When RbKVSe2S in C2/m is calculated with r2SCAN + spin-orbit coupling, the valence spin splitting is 0.00 meV, the valence spin splitting coefficient α is 0.00 eV Å, the conduction spin splitting is 0.00 meV and the conduction spin splitting coefficient α is 0.00 eV Å.
When CaYSi4 in I-4m2, #119 is calculated with DFT-r2SCAN, the volume is 20.0 Å³ per atom.
We ran r2SCAN+U on Ca3Mn2V3O12 in Ia-3d and found that its mean Bader basin volume (Ca) is 11.6 Å³, its mean Bader basin volume (Mn) is 9.2 Å³, its mean Bader basin volume (V) is 7.8 Å³ and its mean Bader basin volume (O) is 14.1 Å³.
When Ba2MnTe2F2 in P-4m2, #115 is calculated with r2SCAN+rVV10, the electrons per atom (filled shells, Te 5p) is 5.2, the band centre from the valence band top (filled shells, Te 5p) is -1.52 eV, the electrons per atom (filled shells, F 2p) is 5.7 and the band centre from the valence band top (filled shells, F 2p) is -5.03 eV.
When Au8Sn2Ge in C2/m is calculated with DFT-r2SCAN, the absorption of a small sphere in water (400 to 700 nm) is 17 μm²/μm³ and the absorption of a small sphere in water (700 to 1350 nm) is 2.8 μm²/μm³.
When V2NiPd in P4/mmm is calculated with DFT-r2SCAN, the mean Bader charge (V) is 0.89 e, the mean Bader charge (Ni) is -0.88 e and the mean Bader charge (Pd) is -0.90 e.
When C18H34MnN4O14 in P-1, #2 is calculated with r2SCAN+rVV10, the electrons per atom (filled shells, N 2p) is 3.4, the band centre from the valence band top (filled shells, N 2p) is -6.87 eV, the electrons per atom (filled shells, H 1s) is 0.5, the band centre from the valence band top (filled shells, H 1s) is -7.72 eV, the electrons per atom (filled shells, Mn 3d) is 5.2 and the band centre from the valence band top (filled shells, Mn 3d) is -1.73 eV.
We ran r2SCAN+rVV10 on KLiPuSe3 in Cmcm, #63 and found that its sizes of spin moments (with spin-orbit coupling, Pu) is 3.99 μB.
When SrAu2Zn4 in P4_2/mnm, #136 is calculated with DFT-r2SCAN, the reflectance (450 nm) is 64 %, the reflectance (550 nm) is 67 %, the reflectance (633 nm) is 67 % and the reflectance (650 nm) is 67 %.
We ran DFT-r2SCAN on Zr6AlSe2 in Pnnm, #58 and found that its electrons per atom (filled shells, Zr 4d) is 3.1, its band centre from the Fermi level (filled shells, Zr 4d) is -1.61 eV, its electrons per atom (filled shells, Al 3p) is 2.4, its band centre from the Fermi level (filled shells, Al 3p) is -1.90 eV, its electrons per atom (filled shells, Se 4p) is 4.4 and its band centre from the Fermi level (filled shells, Se 4p) is -5.38 eV.
We ran r2SCAN+U on BaCaCo2F8 in P-1, #2 and found that its bulk modulus is 60 GPa.
When BiNi2Te2 in R-3m, #166 is calculated with r2SCAN+rVV10, the colour CIELAB (L*) is 81, the colour CIELAB (a*) is -1, the colour CIELAB (b*) is -3 and the colour CIELAB (C*) is 3.
We ran DFT-r2SCAN on Cs3Rh2O4 in Cmcm, #63 and found that its electrons per atom (filled shells, Cs 5p) is 5.9, its band centre from the valence band top (filled shells, Cs 5p) is -9.01 eV, its electrons per atom (filled shells, Rh 4d) is 7.5, its band centre from the valence band top (filled shells, Rh 4d) is -2.42 eV, its electrons per atom (filled shells, O 2p) is 5.0 and its band centre from the valence band top (filled shells, O 2p) is -3.67 eV.
When La12Ru6Sn in Im-3, #204 is calculated with DFT-r2SCAN, the plasma frequency is 2.07 eV, the rms Fermi velocity is 2.26 ×10⁵ m/s and the resistivity times mean free path is 29.0 ×10⁻¹⁶ Ω m².
When Ca5Si2N6 in C2/c is calculated with DFT-r2SCAN, the electron density of states mass is 0.50 m_e, the effective density of conduction states at 300 K is 8.9e+18 per cm³, the distance to the next conduction band is 0.39 eV, the hole mass is 1.3 m_e, the hole density of states mass is 1.9 m_e and the effective density of valence states at 300 K is 6.5e+19 per cm³.
When MgZr3Zn4 in I4/mmm is calculated with DFT-r2SCAN, the bulk modulus is 101 GPa.
When MgZr3 in I4/mmm, #139 is calculated with DFT-r2SCAN, the unscreened plasma energy of free electrons is 2.30 eV, the least unscreened plasma energy over polarisations is 2.16 eV, the lowest plasmon is 15.34 eV, the plasmonic quality −ε1/ε2 at 633 nm is 0.18, the sunlight absorbed by an opaque piece is 37 % and the daylight through a 10 nm film is 20 %.
When Sc2Pt3In2 in C2/m is calculated with DFT-r2SCAN, the quadrupole coupling size (In) is 197 MHz and the highest NQR line (In) is 32.3 MHz.
When Sc6PtZn5 in Cmmm, #65 is calculated with DFT-r2SCAN, the permittivity at 633 nm (ε1) is -0.19 and the permittivity at 633 nm (ε2) is 15.
When Ni2S in Cmc2_1, #36 is calculated with DFT-r2SCAN, the nearest neighbours (Ni–S) is 2.13 Å.
We ran r2SCAN+rVV10 on Ba5SnCl5 in C2/m, #12 and found that its states at the Fermi level is 0.29 per eV per atom.
We ran r2SCAN+U on CuMg2F6 in P4_2/mnm, #136 and found that its net moment is 0.00 μB per atom.
When YScZn2Sn2 in P6_3/mmc, #194 is calculated with DFT-r2SCAN (remark: metallic, and in good metals electrons carry most of the heat), the electronic thermal conductivity by Wiedemann Franz at 300 K is 27 W/(m K), the bulk over shear modulus is 1.54, the longitudinal sound speed is 4.63 km/s, the transverse sound speed is 2.73 km/s, the mean sound speed is 3.03 km/s, the Debye temperature is 322 K and the minimum lattice thermal conductivity is 0.72 W/(m K).
When LaSc4Ga5 in P4/mmm, #123 is calculated with DFT-r2SCAN, the mean Bader basin volume (La) is 23.5 Å³, the mean Bader basin volume (Sc) is 12.4 Å³ and the mean Bader basin volume (Ga) is 25.6 Å³.
When Y2Co2In in C2/c, #15 is calculated with DFT-r2SCAN, the mean Bader basin volume (Y) is 16.7 Å³, the mean Bader basin volume (Co) is 21.0 Å³ and the mean Bader basin volume (In) is 26.7 Å³.
When K2HgPu3O12 in C2/m is calculated with DFT-HSE06, the calculated least direct gap is 2.74 eV.
When Gd2SiI2 in P-3m1 is calculated with r2SCAN+rVV10 shifted to the HSE06 gap, the calculated onset above band gap is 0.29 eV, the onset of direct absorption at 10 per μm is 0.77 eV, the direct absorption at 589 nm is 23 per μm and the efficiency of an ideal solar cell 0.5 μm thick by direct absorption is 8.6 %.
When Sr3MgBr8 in C222, #21 is calculated with r2SCAN+rVV10 shifted to the HSE06 gap, the refractive index at long wavelengths is 1.70, the electronic permittivity is 2.88, the refractive index at 589 nm is 1.73, the birefringence at long wavelengths is 0.018, the birefringence at 589 nm is 0.020 and the Abbe number is 36.
When Rb2ReBr2Cl4 in I4/mmm, #139 is calculated with DFT-HSE06, the calculated band gap is 2.91 eV.
We ran DFT-r2SCAN on CaC2O4 in Pmna, #53 and found that its electron density of states mass is 7.1 m_e, its effective density of conduction states at 300 K is 4.8e+20 per cm³, its distance to the next conduction band is 0.00 eV, its hole mass is 14 m_e, its hole density of states mass is 10 m_e and its effective density of valence states at 300 K is 8.5e+20 per cm³.
When ScNiPtZn in F-43m, #216 is calculated with DFT-r2SCAN, the energy of formation is -0.71 eV per atom.
When K2BiAuCl6 in P1, #1 is calculated with r2SCAN+rVV10, the nearest neighbours (Au–Cl) is 2.28 Å, the nearest neighbours (Bi–Cl) is 2.59 Å and the nearest neighbours (K–Cl) is 3.05 Å.